Formula; Symmetry; System; Functional; Remark; E_vac − E_CBM [eV]
ordered CuIn0.5Ga0.5SeTe; C2, No. 5; (100) slab, film 5.9 angstroms in thickness; hybrid DFT (HSE06); -; 3.53
InGaAlP3; Cmc2_1, No. 36; (110) slab, film 3.9 angstroms in thickness; PBEsol+D3(BJ); -; 3.37
ScInS3; -; neutral missing S atom (next to 1 In and 2 Sc) in a sheet, supercell size: 20 atoms; DFT (r2SCAN); doubtful; 4.52
ordered InSe0.5S0.5; -; sheet; EV93; -; 3.82
InAlS3; C2/m, No. 12; sheet, 1L; r²SCAN+D3(BJ)-ATM; -; 5.05
VOF; P4_12_12, No. 92; (001) slab, film 7.6 angstroms in thickness; hybrid DFT (HSE06); -; 3.01
Cs2PbCl2At2; I4/mmm, No. 139; (100) slab, film 11.3 angstroms in thickness; DFT (r2SCAN); -; 2.53
GeSSe; Pmm2, No. 25; sheet, 2 monolayers; MS1; doubtful; 3.86